Calculated properties

Formula; Space group; System; Functional; Remark; Result
tetragonal LaCuAl2Ga; I4mm, No. 107; -; HSE06; -; "density of states within about 0.2 eV of the Fermi energy 0.227 states/eV per atom; shear modulus (VRH average) 59.84 GPa; VRH Young's modulus 145.5 GPa; single-crystal elastic constant C11 160.1 GPa; single-crystal elastic constant C12 32.59 GPa; single-crystal elastic constant C13 62.90 GPa"
VFe4Pd; F-43m; -; r²SCAN+rVV10; doubtful; net spin moment 1.35 μB per atom
TiSi4C5; Imm2; -; DD-r²SCANH; -; computed smallest valence-to-conduction band gap at the same k-point 2.173 eV
monoclinic Ag4Au4SeS3; Cm, No. 8; -; PET-OMat-S+D3(BJ) (machine-learned potential); -; volume per atom 22.2 Å³ per atom
tetragonal MgInAlSe4; I-4, No. 82; biaxial ε∥ = +1.5%, (110) plane; r2SCAN; -; volume per atom 28.0 Å³ per atom
monoclinic As2OSe2; C2/m, No. 12; -; r²SCAN+D3(BJ); doubtful; softest optical mode frequency at q = 0 (negative if unstable) -239.7 1/cm
SrSnV2O8; P-3m1; -1.5% biaxial strain in the (11-20) plane; r2SCAN; -; "softest optical mode frequency at q = 0 (negative if unstable) -50.80 1/cm; one-third of the trace of the high-frequency dielectric tensor 3.459; long-wavelength refractive index n∞ averaged over polarisation directions 1.860"
rhombohedral GeSi8C; R3m, No. 160; at 16 GPa; LDA; -; density of states within about 0.2 eV of the Fermi energy 0.104 states/eV per atom
Cs2CdS2; Ibam; -0.8% biaxial strain in the (010) plane; LDA; -; volume per atom 32.3 Å³ per atom
BaSrBi10; C2/m; +6.75% shear strain between [010] and [100]; PET-OMat-S (machine-learned potential); doubtful: it relaxed to a cell whose proportions differ from the given one's by over 8%; softest optical mode frequency at q = 0 (negative if unstable) 17.06 1/cm
tetragonal Cd2SnSiP4; I-4, No. 82; at the lattice parameters of Hg2SnSiP4; HISS; -; computed smallest valence-to-conduction band gap at the same k-point 2.409 eV
Ba2AlNbO6; Fm-3m; +2% uniaxial strain along [111]; MVS; -; computed smallest valence-to-conduction band gap at the same k-point 3.469 eV
monoclinic Sc6SiGe2Se3; C2/m, No. 12; -; PET-OMat-S (machine-learned potential); -; "shear modulus (VRH average) 41.86 GPa; VRH Young's modulus 105.5 GPa; max. Γ phonon freq. (computed cell) 318.9 1/cm; Sc2GeSe–Sc2SiSe mixing energy (R-3m endmembers as reference) 0.061 meV per atom; Poisson's ratio (Hill) 0.260; longitudinal sound speed in the polycrystalline material 5.357 km/s"
MgTiRuIr; F-43m; +2% biaxial strain in the (111) plane; r2SCAN; without LO-TO splitting; ω_max(Γ) 354 1/cm
ScPd; Pm-3m; -; WC; -; density of states within about 0.4 eV of the Fermi energy 0.717 states/eV per atom
LaCuO2; P63/mmc; -; PBEsol; doubtful: two programs disagree under PBEsol; "orientation-averaged phonon thermal conductivity at 300 K 11.34 W/mK; κL (⊥ c, 300 K) 11.24 W/mK; κL along the c axis at 300 K 11.54 W/mK; Tr(κL)/3 at 300 K with zero isotopic mass variance 11.39 W/mK"
tetragonal Na2ZnGeTe4; I-4, No. 82; -; HSE06; -; "computed smallest valence-to-conduction band gap at the same k-point 2.079 eV; direction-averaged hole mass mh (harmonic mean) 0.423 mₑ"
CrC; Fm-3m; +0.8% biaxial strain in the (110) plane; SOGGA; -; volume per atom 8.2 Å³ per atom
tetragonal Cd2HgZnTe4; P-4m2, No. 115; -; PET-OMAD-S (machine-learned potential); -; "single-crystal elastic constant C44 21.72 GPa; Poisson's ratio (Hill) 0.340; longitudinal sound speed in the polycrystalline material 3.130 km/s; S-wave velocity of the polycrystalline material 1.541 km/s; Debye temperature from elastic constants 161.1 K"
triclinic Mo8CuAg; P-1, No. 2; -; LDA; doubtful: it includes the strain energy of another functional's geometry; ΔHf 0.31 eV per atom
tetragonal AcSeBr; P4/nmm, No. 129; -; r2SCAN; -; ε(0) 12.8
tetragonal Be2CuScTe4; I-42m, No. 121; -; r2SCAN; -; computed band-gap energy 1.31 eV
trigonal CaAl2C2; P-3m1, No. 164; at 8 GPa; r2SCAN; -; volume per atom 12.3 Å³ per atom
CrGe2; I4/mmm; on the lattice of CrSi2; HSE06; -; computed band-gap energy 0.00 eV